Computed values

At the DFT (r2SCAN) level, Si substituting for Ru in amorphous Ru70Ta30 (average over sites) (remark: a learned potential made the glass) shows an electrons lost by Si according to Bader charge analysis of 0.17 e, a V_Bader(Si) of 12.1 Å3, a magnetic moment of Si of 0.0 Bohr magnetons and a nearest-neighbour distance from Si of 2.40 Å. According to DFT (r2SCAN), a nitrogen vacancy neighboring phosphorus replacing silicon in β-N4Si3 (N site (3 × Si, 1.73–1.74 Å), q = 0) (remark: the vacancy's electrons may be shared out unevenly) has a Bader charge of one Si atom 4.4 Å from the defect center of 3.09 e and a Bader charge of one Si atom 5.2 Å from the defect center of 3.09 e.